Calculated properties

amorphous SiO$_{2}$ surface with an OH density of 4.1 nm⁻², reaction [C2H3O2]* + MoCl5 → Cl* + [C2H3O2]MoCl4 at a full inhibitor layer of acetic acid (bound by AcOH + OH* → C2H3O2* + H2O; 3.4 per nm²), less one molecule per cell,, slab cell with a surface area of 1.45 nm² by optB88-vdW//r²SCAN+rVV10 (remark: not checked against measurements; an unconfirmed saddle; one patch of a glass that a learned potential made; the slab has a lower form) -> transition-state energy referenced to the reactants at infinite separation 0.37 eV, activation barrier relative to the adsorbed state 1.52 eV